r2SCANh gives FrScTe2 (P63/mmc) an average volume per atom of 36.9 A^3/atom.

PBEsol+DMFT predicts that L10 TiAl has a highest long-lived on-site d-electron moment in the paramagnetic (PM) phase of 0.307 Bohr magnetons, a maximum instantaneous local moment of a d shell of 1.659 Bohr magnetons and a quasiparticle mass enhancement 1/Z of 1.312.

DFT (PBEsol) predicts that TaRhIrAl (Pmmm) has an E_form of -0.60 eV/atom.

DFT (PBEsol) gives Sc2InN3 (P21/m) a calculated Eg^dir of 1.260 eV.

optPBE-vdW gives Mo4Ir3Pt (Cmm2) an E_form of -0.35 eV/atom.

r2SCAN+rVV10 gives Mo4S3Se3Te2 (P3m1) a density of 6.535 g/cm³, a mean nearest-neighbour (NN) spacing of 2.512 Å, a lattice parameter along the a axis of 3.309 Å, a unit-cell parameter c of 26.05 Å and an average distance from the Mo site to its first coordination shell of 2.517 Å.

DFT (r2SCAN) predicts that Mg2Hg2Se3Te (P3m1) has an average volume per atom of 29.6 A^3/atom.

DFT (PBEsol) gives InGa6P7 (R3m) (at 4 GPa) a frequency of the lowest Γ-point optical mode (negative values denote imaginary frequencies) of 38.50 1/cm.